DFT results

| Formula | Symmetry | Case | Method | Remark | Distance from Ba to C (the 4 nearest C) [Å] | Stretching force constant between Ba and C (the 4 nearest C) [eV/Å²] |
|---|---|---|---|---|---|---|
| carbon | No. 227 | substitutional Ba atom, charge state -2 | HSE06 | from a small supercell, whose images affect the defect strongly | 2.08 | 21.1 |